Within HSE06, orthorhombic BaCdS2 in Pnma is found to have a calculated band gap of 2.78 eV.

Within r2SCAN+rVV10, tetragonal Ca3ZrN4 in I4/mmm is found to have a max. atomic moment of 0.51 μ_B, a saturation magnetization of 0.21 T, a magnitude of the spin polarization at the Fermi level of 97 % and a ferromagnetic stabilization energy relative to the lowest competing magnetic order of 18 meV per magnetic atom.

tetragonal BiPaO4 in P4/nmm was studied in r²SCAN (remark: without LO-TO splitting), where its top zone-centre optical mode equals 613 cm⁻¹.

Within r2SCAN, of the electrons alone, at long wavelengths, orthorhombic La3NS3 in Pnma is found to have a n of 2.529 and a birefringence magnitude of 0.029.

When Si0.5Ge0.5 (alloy, amorphous) is measured, the optical gap is 1.45 eV (film, hydrogenated a-Si,Ge:H, about 50 at.% Ge, glow discharge, Tauc plot). Within DD-r2SCANH with spin-orbit coupling, GeSi in P63mc is found to have a calculated band gap of 0.99 eV.

hexagonal KTl3 in P6_3/mmc was studied in r2SCAN, for the best-conducting or the mean polarisation, where its lowest plasmon energy (best-conducting or mean polarization) equals 9.24 eV.

rhombohedral Ba3CaPt in R3m was studied in r²SCAN, where its max. atomic moment equals 0.10 μ_B, its saturation magnetization equals 0.02 T, its magnitude of the spin polarization at the Fermi level equals 17 % and its ferromagnetic stabilization energy relative to the lowest competing magnetic order equals 56 meV per magnetic atom.

CaLa2O3Te in C2/m was studied in r²SCAN, where its formation energy equals -3.20 eV per atom.

zinc-blende manganese selenide in F-43m was studied in r2SCAN+rVV10, where its max. atomic moment equals 4.23 μ_B, its saturation magnetization equals 0.00 T and its ferromagnetic stabilization energy relative to the lowest competing magnetic order equals -149 meV per magnetic atom.

Within r2SCAN, for the best-conducting or the mean polarisation, tetragonal LuCo2B2 in I4/mmm (remark: above a zero of ε1 at 2.51 eV that is too damped to count) is found to have a lowest plasmon energy (best-conducting or mean polarization) of 15.46 eV.

Within r2SCAN, for the best-conducting or the mean polarisation, tetragonal BaMg2Si2 in I4/mmm is found to have a lowest plasmon energy (best-conducting or mean polarization) of 12.21 eV.

monoclinic Rb2Ca2Si3O9 in Pc was studied in r²SCAN, where its calculated band gap equals 4.76 eV.